Simulation summary

Mg2Zn3O5 (Imm2), under biaxial strain of +1.2% in the (010) plane; PBEsol; lattice parameter along the a axis 3.271 Å; b 15.91 Å; lattice parameter c 4.613 Å; density ρ 4.492 g/cm3; average nearest-neighbor distance 1.978 Å; min. Zn–1NN distance 1.973 Å
YScO3 (Pm-3m); HSE06; calculated E_g 3.7 eV [experimental value: YScO3 (phase not stated): band gap 5.8 eV (film, co-sputtered on Ge)]
MgCdZn2S4 (P3m1), under uniaxial strain of +1.5% in the [0001] direction; GLLB-SC; calculated E_g 3.1 eV
TiGe2O6 (C2); MS2 (remark: doubtful: it includes the strain energy of another functional's geometry); formation energy -2.1 eV/atom
ScGaO3 (R3c); MACE-MPA-0 (machine-learned potential); volume 11 Å³ per atom
Pb2HfSnO6 (P4/mmm); PBE; volume 14 Å³ per atom
ZnCoF4 (Cmmm); PET-OMat-S (machine-learned potential); lowest q = 0 optical phonon frequency ν_opt (minus sign if imaginary) 49.07 1/cm
Fe3Co3S8 (R-3m), under biaxial strain of +1.5% in the (0001) plane; LDA; magnetic moment 0.3 μB per atom